DFT results

transition-state theory on HSE06-D3(BJ)//r2SCAN+rVV10 gives the reaction O-InMe2* + H2O2 → O-InMe(OMe)* + H2O (oxidant's insertion; following O-H* + InMe3 → O-InMe2* + CH4; the grafted In is bonded to one O and one OH of the surface) on SiO2(101) (α-cristobalite, 4.9 single silanols/nm²) (computational cell spanning 1.63 nm^2) (remark: not checked against measurements; a higher saddle may lie on the way; other bonds change too) a log10 of the rate of crossing the barrier in s⁻¹ (from the gas at 1 Torr, per free site, 100 °C) of -7.2, a log10 of the rate of crossing the barrier in s⁻¹ (from the gas at 1 Torr, per free site, 200 °C) of -5.4, a log10 of the rate of crossing the barrier in s⁻¹ (from the gas at 1 Torr, per free site, 300 °C) of -4.1, a log10 of the rate of crossing the barrier in s⁻¹ (from the gas at 1 Torr, per free site, 400 °C) of -3.2, a log10 of the rate constant of crossing the barrier in s⁻¹ (from the adsorbed state, 100 °C) of -5.3 and a log10 of the rate constant of crossing the barrier in s⁻¹ (from the adsorbed state, 200 °C) of -1.3.

transition-state theory on r2SCAN+rVV10 gives the etch step *GaF + HCl(g) → *GaF-Cl + H (on 1 N) (HCl splitting its H-Cl bond) on GaN(10-10), with one F on each top Ga and one H on each top N (0.99 nm² cell) (remark: not checked against measurements) a log10 of the rate of crossing the barrier in s⁻¹ (from the gas at 1 Torr, per free site, 25 °C) of -30.6, a log10 of the rate of crossing the barrier in s⁻¹ (from the gas at 1 Torr, per free site, 250 °C) of -16.5, a log10 of the rate of crossing the barrier in s⁻¹ (from the gas at 1 Torr, per free site, 600 °C) of -8.8, a log10 of the rate constant of crossing the barrier in s⁻¹ (from the adsorbed state, 25 °C) of -29.1, a log10 of the rate constant of crossing the barrier in s⁻¹ (from the adsorbed state, 250 °C) of -11.7 and a log10 of the rate constant of crossing the barrier in s⁻¹ (from the adsorbed state, 600 °C) of -2.5.

transition-state theory on HSE06-D3(BJ)//r2SCAN+rVV10 gives the etch step (*Ge)SiH3 + H2O(g) → *GeH + SiH3(OH)(g) (H2O breaking the last Si-Ge back bond) on H-terminated Ge(111) (one H per surface Ge atom) (lateral cell size: 1.25 nm²) (remark: r2SCAN+rVV10 missed its lab check on barriers) a log10 of the rate of crossing the barrier in s⁻¹ (from the gas at 1 Torr, per free site, 25 °C) of -19.1, a log10 of the rate of crossing the barrier in s⁻¹ (from the gas at 1 Torr, per free site, 250 °C) of -10.4 and a log10 of the rate of crossing the barrier in s⁻¹ (from the gas at 1 Torr, per free site, 600 °C) of -5.6.

transition-state theory on rev-vdW-DF2//r2SCAN+rVV10 gives the reaction PH3(g) → PH2* + H* (dissociative adsorption; PH2 goes to the Al rest atom and H to the Al adatom) at an adatom and the nearest rest atom (bare Al and bare Al) on clean AlN(0001)-2×2 with Al adatoms (1.00 nm² cell) (remark: r2SCAN+rVV10 missed its lab check on barriers; a lower path may exist; one fragment hasn't reached its own site) a log10 of the rate of crossing the barrier in s⁻¹ (from the gas at 1 Torr, per free site, 1350 °C) of 4.4, a log10 of the rate of crossing the barrier in s⁻¹ (from the gas at 1 Torr, per free site, 1600 °C) of 4.3, a log10 of the rate constant of crossing the barrier in s⁻¹ (from the adsorbed state, 1100 °C) of 11.3, a log10 of the rate constant of crossing the barrier in s⁻¹ (from the adsorbed state, 1350 °C) of 11.6 and a log10 of the rate constant of crossing the barrier in s⁻¹ (from the adsorbed state, 1600 °C) of 11.8.

transition-state theory on rev-vdW-DF2//r2SCAN+rVV10 gives the reaction SiH3Cl(g) → SiH2Cl* + H* (dissociative adsorption) at two top atoms that face each other across a trough (bare Si and bare Si) on otherwise H-covered Si(110) (1.25 nm² cell) (remark: r2SCAN+rVV10 missed its lab check on barriers) a log10 of the rate of crossing the barrier in s⁻¹ (from the gas at 1 Torr, per free site, 400 °C) of 3.6, a log10 of the rate of crossing the barrier in s⁻¹ (from the gas at 1 Torr, per free site, 600 °C) of 3.4, a log10 of the rate of crossing the barrier in s⁻¹ (from the gas at 1 Torr, per free site, 800 °C) of 3.3 and a log10 of the rate of crossing the barrier in s⁻¹ (from the gas at 1 Torr, per free site, 1000 °C) of 3.3.

transition-state theory on RPBE//r2SCAN+rVV10 predicts that the etch step (*N)2(*NH)Ge(NH2) + HCl(g) → (*N)2(*NH)GeCl + NH3(g) (HCl replacing NH2; Ge in place of the reacting Si atom) on β-Si3N4(0001) with 6.0 NH2 and 6.0 NH per nm² (1.50 nm² cell) (remark: r2SCAN+rVV10 missed its lab check on barriers; a higher saddle may lie on the way; the saddle covers only a later part of the step) has a log10 of the rate of crossing the barrier in s⁻¹ (from the gas at 1 Torr, per free site, 250 °C) of -5.9 and a log10 of the rate of crossing the barrier in s⁻¹ (from the gas at 1 Torr, per free site, 600 °C) of -2.4.

transition-state theory on r2SCAN+rVV10 gives the etch step (*N)(*O)2Si(OH) + H2O(g) → (*N)(*O)Si(OH)2 + *OH (H2O breaking the Si-O back bond) on NH2/OH/NH-terminated a-Si2N2O (1.7, 3.4 and 3.4 groups/nm², respectively) (Si site, reactant r(Si-O) = 1.62, 1.63, 1.63 Å and r(Si-N) = 1.71 Å, rupture of the 1.63 Å bond, A_cell = 1.18 nm²) (remark: this method missed its lab check on barriers; a higher saddle may lie on the way; its edge-sharing tetrahedra may be unusually reactive; one patch of a glass that a learned potential made; one site of one small amorphous model; the surface is metastable, as it has a lower form) a log10 of the rate of crossing the barrier in s⁻¹ (from the gas at 1 Torr, per free site, 250 °C) of -4.9, a log10 of the rate of crossing the barrier in s⁻¹ (from the gas at 1 Torr, per free site, 600 °C) of -2.1, a log10 of the rate constant of crossing the barrier in s⁻¹ (from the adsorbed state, 25 °C) of -14.0, a log10 of the rate constant of crossing the barrier in s⁻¹ (from the adsorbed state, 250 °C) of -2.4 and a log10 of the rate constant of crossing the barrier in s⁻¹ (from the adsorbed state, 600 °C) of 3.8.

transition-state theory on r2SCAN+rVV10 predicts that the reaction H2S(g) → SH* + H* (dissociative adsorption; SH goes to the Ga atom and H to the As atom) at two bonded surface atoms (bare Ga and bare As) on clean GaAs(110) surface (1.35 nm² simulation cell) (remark: this method missed its lab check on barriers) has a log10 of the rate of crossing the barrier in s⁻¹ (from the gas at 1 Torr, per free site, 400 °C) of 1.3, a log10 of the rate of crossing the barrier in s⁻¹ (from the gas at 1 Torr, per free site, 550 °C) of 1.6, a log10 of the rate of crossing the barrier in s⁻¹ (from the gas at 1 Torr, per free site, 700 °C) of 1.7, a log10 of the rate constant of crossing the barrier in s⁻¹ (from the adsorbed state, 400 °C) of 6.1, a log10 of the rate constant of crossing the barrier in s⁻¹ (from the adsorbed state, 550 °C) of 7.4 and a log10 of the rate constant of crossing the barrier in s⁻¹ (from the adsorbed state, 700 °C) of 8.3.

transition-state theory on HSE06-D3(BJ)//r2SCAN+rVV10 predicts that the reaction O-Sn(tBu)(NMe2)2* + H2O → O-Sn(tBu)(NMe2)(OH)* + HNMe2 (co-reactant's ligand exchange; following O-H* + Sn(tBu)(NMe2)3 → O-Sn(tBu)(NMe2)2* + HNMe2; the grafted Sn is bonded to one O and one OH of the surface) on hydroxylated β-Ga2O3(010) with a terminal-OH coverage of 5.8 per nm² and a bridging-OH coverage of 5.8 per nm² (1.37 nm² simulation cell) (remark: r2SCAN+rVV10 missed its lab check on barriers; a higher saddle may lie on the way; a lower path may exist; the barrier may be largely the molecule's release from another site) has a log10 of the rate of crossing the barrier in s⁻¹ (from the gas at 1 Torr, per free site, 100 °C) of -0.3, a log10 of the rate of crossing the barrier in s⁻¹ (from the gas at 1 Torr, per free site, 200 °C) of 0.2, a log10 of the rate of crossing the barrier in s⁻¹ (from the gas at 1 Torr, per free site, 300 °C) of 0.6, a log10 of the rate of crossing the barrier in s⁻¹ (from the gas at 1 Torr, per free site, 400 °C) of 0.9, a log10 of the rate constant of crossing the barrier in s⁻¹ (from the adsorbed state, 100 °C) of 2.0 and a log10 of the rate constant of crossing the barrier in s⁻¹ (from the adsorbed state, 200 °C) of 4.4.

transition-state theory on HSE06-D3(BJ)//r2SCAN+rVV10 gives the etch step (*Ge)(*Si)(*SiH)GeH + HF(g) → (*Ge)(*Si)GeHF + *SiH2 (HF breaking the Ge-Si dimer bond) on H/Si0.5Ge0.5(100)-(2×1) at a coverage of one H on each dimer atom (initial d(Ge–H) = 1.54 Å, d(Ge–Si) = 2.40 and 2.46 Å, d(Ge–Ge) = 2.44 Å at the reacting Ge, cleaved bond 2.46 Å, cell area 1.22 nm²) (remark: r2SCAN+rVV10 missed its lab check on barriers; one random arrangement of the alloy) a log10 of the rate of crossing the barrier in s⁻¹ (from the gas at 1 Torr, per free site, 25 °C) of -19.9, a log10 of the rate of crossing the barrier in s⁻¹ (from the gas at 1 Torr, per free site, 250 °C) of -9.8, a log10 of the rate of crossing the barrier in s⁻¹ (from the gas at 1 Torr, per free site, 600 °C) of -4.4, a log10 of the rate constant of crossing the barrier in s⁻¹ (from the adsorbed state, 25 °C) of -13.6 and a log10 of the rate constant of crossing the barrier in s⁻¹ (from the adsorbed state, 250 °C) of -2.5.

transition-state theory on HSE06-D3(BJ)//r2SCAN+rVV10 gives the reaction Ni(CO)4 → Ni(CO)3* + CO (neutral ligand's displacement) on hydroxylated (-111) surface of monoclinic HfO2, bearing 2.3 terminal and 2.3 bridging OH groups per square nanometre (1.31 nm² simulation cell) (remark: not checked against measurements) a log10 of the rate of crossing the barrier in s⁻¹ (from the gas at 1 Torr, per free site, 100 °C) of -3.7, a log10 of the rate of crossing the barrier in s⁻¹ (from the gas at 1 Torr, per free site, 200 °C) of -2.7, a log10 of the rate of crossing the barrier in s⁻¹ (from the gas at 1 Torr, per free site, 300 °C) of -2.1, a log10 of the rate of crossing the barrier in s⁻¹ (from the gas at 1 Torr, per free site, 400 °C) of -1.6, a log10 of the rate constant of crossing the barrier in s⁻¹ (from the adsorbed state, 100 °C) of -1.3 and a log10 of the rate constant of crossing the barrier in s⁻¹ (from the adsorbed state, 200 °C) of 1.8.

transition-state theory on RPBE//r2SCAN+rVV10 predicts that the reaction GeCl2(g) + Cl* → GeCl3* (insertion in a surface bond) at a surface Sn atom next to Ge on chlorine-passivated germanium (001) surface with 2×1 periodicity (2.56 nm² simulation cell) (remark: not checked against measurements) has a log10 of the rate of crossing the barrier in s⁻¹ (from the gas at 1 Torr, per free site, 300 °C) of -6.9, a log10 of the rate of crossing the barrier in s⁻¹ (from the gas at 1 Torr, per free site, 400 °C) of -5.7 and a log10 of the rate of crossing the barrier in s⁻¹ (from the gas at 1 Torr, per free site, 500 °C) of -4.8.

transition-state theory on r2SCAN+rVV10 predicts that the reaction AsH3(g) + Cl* → AsH2* + HCl(g) (exchange with a surface group; the molecule's H atom bonds to the surface group's Cl atom, and the rest of the molecule stays on the surface) at a surface In atom on otherwise bare InP(110) (with an H-terminated P neighbour, 1.47 nm² supercell) (remark: not checked against measurements; the barrier may be largely the molecule's release from another site; the products lie above the transition state; the saddle may be that of another motion) has a log10 of the rate of crossing the barrier in s⁻¹ (from the gas at 1 Torr, per free site, 400 °C) of -0.4, a log10 of the rate of crossing the barrier in s⁻¹ (from the gas at 1 Torr, per free site, 550 °C) of 0.3, a log10 of the rate of crossing the barrier in s⁻¹ (from the gas at 1 Torr, per free site, 700 °C) of 0.8, a log10 of the rate constant of crossing the barrier in s⁻¹ (from the adsorbed state, 400 °C) of 3.9, a log10 of the rate constant of crossing the barrier in s⁻¹ (from the adsorbed state, 550 °C) of 5.6 and a log10 of the rate constant of crossing the barrier in s⁻¹ (from the adsorbed state, 700 °C) of 6.8.

transition-state theory on RPBE//r2SCAN+rVV10 gives the ligand transfer F* + HCl → Cl* + HF, which hands Cl to a top Sn atom (originally bonded to 5 O and 1 F) on fluorinated rutile SnO2(110) slab with 9.3 surface F per nm² (in-plane supercell area: 1.29 nm2) (remark: r2SCAN+rVV10 missed its lab check on barriers; sensitive to the slab's thickness) a log10 of the rate of crossing the barrier in s⁻¹ (from the gas at 1 Torr, per free site, 150 °C) of -11.2, a log10 of the rate of crossing the barrier in s⁻¹ (from the gas at 1 Torr, per free site, 250 °C) of -8.6 and a log10 of the rate of crossing the barrier in s⁻¹ (from the gas at 1 Torr, per free site, 350 °C) of -6.8.

transition-state theory on r2SCAN+rVV10 predicts that the reaction NH2(g) + H* → NH3(g) (abstraction by a radical) at a surface N atom on hydrogen-covered InN(000-1) (3/4 ML H, 1.30 nm² supercell) (remark: this method missed its lab check on barriers; the barrier may be largely the molecule's release from another site) has a log10 of the rate of crossing the barrier in s⁻¹ (from the gas at 1 Torr, per free site, 400 °C) of 4.0, a log10 of the rate of crossing the barrier in s⁻¹ (from the gas at 1 Torr, per free site, 550 °C) of 4.0, a log10 of the rate of crossing the barrier in s⁻¹ (from the gas at 1 Torr, per free site, 700 °C) of 3.9, a log10 of the rate constant of crossing the barrier in s⁻¹ (from the adsorbed state, 400 °C) of 9.9, a log10 of the rate constant of crossing the barrier in s⁻¹ (from the adsorbed state, 550 °C) of 10.6 and a log10 of the rate constant of crossing the barrier in s⁻¹ (from the adsorbed state, 700 °C) of 11.0.

transition-state theory on HSE06-D3(BJ)//r2SCAN+rVV10 with a ωB97M-V cluster correction gives the etch step (*C)3Si• + CH2F2(g) → (*C)3SiF + CH2F(g) (the dangling bond taking F from CH2F2) on H-covered 4H-SiC(0001) with one adatom bound to each topmost Si (lateral cell size: 0.98 nm²) (remark: r2SCAN+rVV10 missed its lab check on barriers; on the hexagonally stacked one of this polytype's two terraces; semilocal DFT tends to lower or remove radicals' barriers) a log10 of the rate of crossing the barrier in s⁻¹ (from the gas at 1 Torr, per free site, 25 °C) of -11.7, a log10 of the rate of crossing the barrier in s⁻¹ (from the gas at 1 Torr, per free site, 250 °C) of -5.4, a log10 of the rate of crossing the barrier in s⁻¹ (from the gas at 1 Torr, per free site, 600 °C) of -1.7 and a log10 of the rate constant of crossing the barrier in s⁻¹ (from the adsorbed state, 25 °C) of -3.4.